DFT results

amorphous Al₂O₃ with 7.2 OH/nm², reaction O-H* + HfI4 → O-HfI3* + HI, 1.11 nm² slab cell, gas phase at 10 Pa
functional: transition-state theory on rev-vdW-DF2//r²SCAN+rVV10
remark: this method missed its lab check on sticking probabilities; a higher saddle may lie on the way; a lower path may exist; includes a surface proton's move; one patch of a glass that a learned potential made; other bonds change too; the slab has a lower form
Arrhenius activation energy for reaction from the adsorbed state (250 °C): 0.65 eV
log10 of the rate constant from the adsorbed state in s⁻¹ at 250 °C: 6.2

bare TiN(100), reaction [C6H6N]* + Ru(PhEt)(Et-chd) → [C6H6N]Ru(PhEt)* + Et-chd (Ru(PhEt)(Et-chd) = (1-ethyl-1,4-cyclohexadiene)(ethylbenzene)ruthenium) at a full inhibitor layer of aniline (bound by aniline → C6H6N* + ½ H2; 4.5 per nm²), less one molecule per cell,, 1.78 nm² cell, gas at 10 Pa
functional: transition-state theory on rev-vdW-DF2//r²SCAN+rVV10
remark: not checked against measurements; from a constrained structure, not a true saddle; its electronic state is in doubt; with estimated vibrations
Arrhenius activation energy for reaction from the adsorbed state (250 °C): 2.58 eV
log10 of the rate constant from the adsorbed state in s⁻¹ at 250 °C: -10.9

bare Ru(0001), reaction Hf(NMe2)4 → C8H23HfN4* + H* (by C-H scission; Hf(NMe2)4 = tetrakis(dimethylamido)hafnium) at a full inhibitor layer of ethanol (bound by EtOH → C2H5O* + ½ H2; 5.7 per nm²), less one molecule per cell,, 1.57 nm² cell, gas at 10 Pa
functional: transition-state theory on r²SCAN+rVV10
remark: not checked against measurements; an unconfirmed saddle; the inhibitors move aside, over an unknown barrier; with estimated vibrations
Arrhenius activation energy for reaction from the adsorbed state (250 °C): 0.33 eV
base-10 logarithm of the Arrhenius A factor for reaction from the adsorbed precursor state in s⁻¹ at 250 °C: 8.6
log10 of the rate constant from the adsorbed state in s⁻¹ at 250 °C: 5.5
log kb (base 10, backward reaction, s⁻¹) at 250 °C: 6.3
base-10 logarithm of the reactive sticking coefficient, 250 °C: -9.2

amorphous HfO₂ with 6.7 OH/nm², reaction O-H* + MoOF4 → O-MoOF3* + HF, 1.19 nm² slab cell, gas phase at 10 Pa
functional: transition-state theory on rev-vdW-DF2//r²SCAN+rVV10
remark: this method missed its lab check on sticking probabilities; includes a rearrangement of the surface; one patch of a glass that a learned potential made; the adsorbed molecule has a nearly broken bond; the products lie above the transition state; the saddle covers only part of the step
Arrhenius activation energy for reaction from the adsorbed state (250 °C): 0.77 eV
log10 of the rate constant from the adsorbed state in s⁻¹ at 250 °C: 5.4

amorphous Si3N4 with 4.3 NH2 and 4.3 NH per nm², carrying the product of N-H* + Ru(C6H6)(chd) → N-Ru(C6H6)(chd·H)*, reaction Ru(C6H6)(chd·H)* + H2 → Ru(chd·H)(H2)* + C6H6 (with the co-reactant's H-H bond parted), 1.16 nm² slab cell, gas phase at 10 Pa
functional: transition-state theory on ωB97M-V//r²SCAN+rVV10
remark: not checked against measurements; a lower path may exist; its edge-sharing tetrahedra may be unusually reactive; one patch of a glass that a learned potential made; the precursor's own reaction is doubtful; the slab has a lower form
Arrhenius activation energy for reaction from the adsorbed state (250 °C): 0.49 eV
log10 of the rate constant from the adsorbed state in s⁻¹ at 250 °C: 6.5
log kb (base 10, backward reaction, s⁻¹) at 250 °C: 5.5
base-10 logarithm of the reactive sticking coefficient, 250 °C: -6.1

amorphous SiO2 with 4.1 OH per nm², reaction O-H* + Ti(NMe2)4 → O-Ti(NMe2)3* + HNMe2 (Ti(NMe2)4 = tetrakis(dimethylamido)titanium) at a full inhibitor layer of bis(dimethylamino)dimethylsilane (bound by SiMe2(NMe2)2 + H* → SiC4H12N* + C2H7N; 2.1 per nm²), less one molecule per cell,, 1.45 nm² cell, gas at 10 Pa
functional: transition-state theory on HSE06-D3(BJ)//r²SCAN+rVV10
remark: not checked against measurements; one patch of a glass that a learned potential made; the reference layer relaxed to a lower form; the slab has a lower form; with estimated vibrations
Arrhenius activation energy for reaction from the adsorbed state (250 °C): 0.07 eV
log10 of the rate constant from the adsorbed state in s⁻¹ at 250 °C: 11.1
log kb (base 10, backward reaction, s⁻¹) at 250 °C: 7.8
base-10 logarithm of the reactive sticking coefficient, 250 °C: -1.0

bare Mo(110), reaction Ru(tmm)(CO)3 → C7H5O3Ru* + H* (by C-H scission; Ru(tmm)(CO)3 = tricarbonyl(trimethylenemethane)ruthenium) at a full inhibitor layer of ethanol (bound by EtOH → C2H5O* + ½ H2; 5.9 per nm²), less one molecule per cell,, 1.54 nm² cell, gas at 10 Pa
functional: transition-state theory on rev-vdW-DF2//r²SCAN+rVV10
remark: not checked against measurements; a lower path may exist; from a constrained structure, not a true saddle; the inhibitors move aside, over an unknown barrier; the reference layer relaxed to a lower form; the top may be a constrained point on the way into the layer; with estimated vibrations
Arrhenius activation energy for reaction from the adsorbed state (250 °C): 1.01 eV
log10 of the rate constant from the adsorbed state in s⁻¹ at 250 °C: 4.2
log kb (base 10, backward reaction, s⁻¹) at 250 °C: 2.8
base-10 logarithm of the reactive sticking coefficient, 250 °C: -13.0

Cu(111) (clean surface), reaction HfCl4 → HfCl3* + Cl* at a full inhibitor layer of ethanol (bound by EtOH → C2H5O* + ½ H2; 4.7 per nm²), 1.48 nm² slab cell, gas phase at 10 Pa
functional: transition-state theory on rev-vdW-DF2//r²SCAN+rVV10
remark: not checked against measurements; from a constrained structure, not a true saddle; includes a rearrangement of the surface; the inhibitors move aside, over an unknown barrier; the top may be a constrained point on the way into the layer; with estimated vibrations
Arrhenius activation energy for reaction from the adsorbed state (250 °C): 0.54 eV
log10 of the rate constant from the adsorbed state in s⁻¹ at 250 °C: 8.8
log kb (base 10, backward reaction, s⁻¹) at 250 °C: -11.1
base-10 logarithm of the reactive sticking coefficient, 250 °C: -5.7

dimerized Si(100)-(2×1) surface saturated with one Cl atom per dimer atom, reaction Cl* + PH2(tBu) → PH(tBu)* + HCl (PH2(tBu) = (tert-butyl)phosphine), 1.18 nm² slab cell, gas phase at 10 Pa
functional: transition-state theory on r²SCAN+rVV10
remark: this method missed its lab check on sticking probabilities; a higher saddle may lie on the way; the saddle may be that of another motion
Arrhenius activation energy for reaction from the adsorbed state (250 °C): 1.05 eV
base-10 logarithm of the Arrhenius A factor for reaction from the adsorbed precursor state in s⁻¹ at 250 °C: 10.4
log10 of the rate constant from the adsorbed state in s⁻¹ at 250 °C: 0.3
log kb (base 10, backward reaction, s⁻¹) at 250 °C: 6.4
base-10 logarithm of the reactive sticking coefficient, 250 °C: -13.9

amorphous MoO₃ with 4.1 OH/nm² (model of the native oxide on Mo), reaction O-H* + MoCl5 → O-MoCl4* + HCl at a full inhibitor layer of butanethiol (bound by BuSH + OH* → C4H9S* + H2O; 4.1 per nm²), less one molecule per cell,, 1.46 nm² slab cell, gas phase at 10 Pa
functional: transition-state theory on rev-vdW-DF2//r²SCAN+rVV10
remark: not checked against measurements; from a constrained structure, not a true saddle; one patch of a glass that a learned potential made; the products lie above the transition state; with estimated vibrations
Arrhenius activation energy for reaction from the adsorbed state (400 °C): 0.44 eV
log10 of the rate constant from the adsorbed state in s⁻¹ at 400 °C: 10.3
base-10 logarithm of the reactive sticking coefficient, 400 °C: -2.2

model native oxide of Cu: Cu₂O(100), bridging OH coverage 5.6 per nm², reaction O-H* + MoOCl4 → O-MoOCl3* + HCl, 1.43 nm² slab cell, gas phase at 10 Pa
functional: transition-state theory on r²SCAN+rVV10
remark: this method missed its lab check on sticking probabilities; a spin crossing wasn't calculated; an electron probably moves on adsorption; with estimated vibrations
Arrhenius activation energy for reaction from the adsorbed state (250 °C): 0.55 eV
base-10 logarithm of the Arrhenius A factor for reaction from the adsorbed precursor state in s⁻¹ at 250 °C: 12.5
log10 of the rate constant from the adsorbed state in s⁻¹ at 250 °C: 7.2

amorphous TiO2 with 4.1 OH per nm², reaction O-H* + TiCl4 → O-TiCl3* + HCl at a full inhibitor layer of butanethiol (bound by BuSH + OH* → C4H9S* + H2O; 2.7 per nm²), 1.46 nm² cell, gas at 10 Pa
functional: transition-state theory on rev-vdW-DF2//r²SCAN+rVV10
remark: not checked against measurements; an unconfirmed saddle; one patch of a glass that a learned potential made; with estimated vibrations
Arrhenius activation energy for reaction from the adsorbed state (250 °C): 0.80 eV
log10 of the rate constant from the adsorbed state in s⁻¹ at 250 °C: 5.4
log kb (base 10, backward reaction, s⁻¹) at 250 °C: 12.8
base-10 logarithm of the reactive sticking coefficient, 250 °C: 0.0

bare TiSi₂ (C54) (001), reaction Si(nPr)(OMe)3 → Si(nPr)(OMe)2* + OMe* (Si(nPr)(OMe)3 = trimethoxy(propyl)silane), 1.57 nm² slab cell, gas phase at 10 Pa
functional: transition-state theory on r²SCAN+rVV10
remark: this method missed its lab check on sticking probabilities; a lower, reacted state exists; includes a rearrangement of the surface; the slab has a lower form
Arrhenius activation energy for reaction from the adsorbed state (250 °C): 0.21 eV
base-10 logarithm of the Arrhenius A factor for reaction from the adsorbed precursor state in s⁻¹ at 250 °C: 11.9
log10 of the rate constant from the adsorbed state in s⁻¹ at 250 °C: 9.9
base-10 logarithm of the per-site forward rate in s⁻¹ at 250 °C, assuming no reverse reaction: 4.3

hydroxylated m-ZrO₂(1̄11) slab carrying 4.5 bridging OH per nm², reaction O-H* + SiMe3(NMe2) → O-SiMe3* + HNMe2 (SiMe3(NMe2) = (dimethylamino)trimethylsilane), 1.33 nm² slab cell, gas phase at 10 Pa
functional: transition-state theory on HSE06-D3(BJ)//r²SCAN+rVV10
remark: r2SCAN+rVV10 missed its lab check on sticking probabilities; includes a rearrangement of the surface
Arrhenius activation energy for reaction from the adsorbed state (250 °C): 0.97 eV
log10 of the rate constant from the adsorbed state in s⁻¹ at 250 °C: 2.8

Ir(111) (clean surface), reaction aniline → NHPh* + H* (by N-H scission), 1.02 nm² slab cell, gas phase at 10 Pa
functional: transition-state theory on optB88-vdW//r²SCAN+rVV10
remark: r2SCAN+rVV10 missed its lab check on sticking probabilities
Arrhenius activation energy for reaction from the adsorbed state (250 °C): 0.81 eV
log10 of the rate constant from the adsorbed state in s⁻¹ at 250 °C: 5.4
log kb (base 10, backward reaction, s⁻¹) at 250 °C: 9.0
base-10 logarithm of the reactive sticking coefficient, 250 °C: 0.0